DFT results

With HSE06-D3(BJ)//r2SCAN+rVV10, we obtain for the reaction O-H* + MoO2Cl2 → O-MoO2Cl* + HCl at a full inhibitor layer of (dimethylamino)dimethyl(octyl)silane (bound by SiMe2(nOct)(NMe2) + H* → SiC10H23* + C2H7N; 2.8 per nm²) on amorphous SiO2 with 4.1 OH per nm² (1.45 nm² cell) (remark: not checked against measurements; one patch of a glass that a learned potential made; the slab has a lower form) a ΔE_rxn (separated reactants → adsorbed products) of 0.96 eV.
With ωB97M-V//r2SCAN+rVV10, we obtain for the reaction [C7H8N]* + HfCl4 → Cl* + [C7H8N]HfCl3 at a full inhibitor layer of p-toluidine (bound by toluidine + OH* → C7H8N* + H2O; 4.2 per nm²) on a-HfO2 slab with 6.7 surface OH per nm² (simulation cell cross-section 1.19 nm²) (remark: not checked against measurements; one patch of a glass that a learned potential made) a ΔE_rxn (separated reactants → adsorbed products) of -0.25 eV and an overall energy change of reaction from isolated reactants to isolated products of 0.76 eV.
Calculations on the reaction C4H7O2* → C4H7O* + O* at a full inhibitor layer of butanoic acid (bound by nPrCOOH → C4H7O2* + ½ H2; 5.6 per nm²) on bare TiN(100) (1.78 nm² cell) with RPBE//r2SCAN+rVV10 (remark: r2SCAN+rVV10 missed its lab check on layers' densities and losses; the products may lie far above their lowest places) yield a ΔE_r (products adsorbed on the surface) of 2.34 eV.
With r2SCAN+rVV10, we obtain for the reaction [C6H6N]* + Ru(EtCp)(dmpd) → dmpd* + [C6H6N]Ru(EtCp) (Ru(EtCp)(dmpd) = (2,4-dimethylpentadienyl)(ethylcyclopentadienyl)ruthenium) at a full inhibitor layer of aniline (bound by aniline → C6H6N* + ½ H2; 5.4 per nm²), less one molecule per cell, on clean copper (111) surface (simulation cell cross-section 1.48 nm²) (remark: not checked against measurements; a surface atom is drawn up, over an unknown barrier) an overall energy change of reaction from isolated reactants to isolated products of 4.57 eV.
With rev-vdW-DF2//r2SCAN+rVV10, we obtain for the reaction [C2H5S]* + Hf(NMe2)4 → NMe2* + [C2H5S]Hf(NMe2)3 (Hf(NMe2)4 = tetrakis(dimethylamido)hafnium) at a full inhibitor layer of diethyl disulfide (bound by Et2S2 → 2 C2H5S*; 2.7 per nm²), less one molecule per cell, on bare W(110) (1.48 nm² cell) (remark: not checked against measurements) a ΔE_rxn (separated reactants → adsorbed products) of -0.12 eV and an overall energy change of reaction from isolated reactants to isolated products of 1.03 eV.